First-principles data

At the GGA-PBEsol level, a sheet of Ge2WCrTe6 shows an average DOS within approximately ±0.2 eV of the Fermi level of 0.758 states/eV per atom, a spin polarization ratio near the Fermi energy of -4.98 % and a maximum local spin moment of 2.729 Bohr magnetons.

At the revPBE level, CsCl-type AlPd shows an average DOS within approximately ±0.2 eV of the Fermi level of 0.323 states/eV per atom and an average band velocity magnitude at EF of 9.852 10⁵ m/s.

At the optB88-vdW level, GeMoSi₃W (space group Amm2, no. 38) (-0.75% [010] uniaxial strain) (remark: doubtful) shows an average DOS within approximately ±0.2 eV of the Fermi level of 0.120 states/eV per atom.

At the revTPSS level, Ge₂SiSn (space group R3m, no. 160) (uniaxially strained by +1.6% along [0001], zero transverse strain) shows an average DOS within approximately ±0.2 eV of the Fermi level of 0.058 states/eV per atom, a strain energy Es of 2.568 meV atom⁻¹ and a longitudinal stress in uniaxial tension (+) or compression (−) of 1.996 GPa.

At the GGA-PBEsol level, Ti3Nb3C4 (space group P-3m1) (at 5 GPa) shows an average DOS within approximately ±0.2 eV of the Fermi level of 0.412 states/eV per atom.

According to rev-vdW-DF2, Ni2OSI2 (space group Pmm2) has an average DOS within approximately ±0.2 eV of the Fermi level of 0.542 states/eV per atom.

At the GGA-PBEsol level, GeInScSe₄ (space group I-4m2, no. 119) (-3% [001] uniaxial strain) shows an average DOS within approximately ±0.2 eV of the Fermi level of 0.193 states/eV per atom, a strain energy Es of 8.014 meV atom⁻¹ and a longitudinal stress in uniaxial tension (+) or compression (−) of -3.714 GPa.

At the GGA-PBE level, Au₃CuPd (space group P3m1, no. 156) shows an average DOS within approximately ±0.2 eV of the Fermi level of 0.350 states/eV per atom.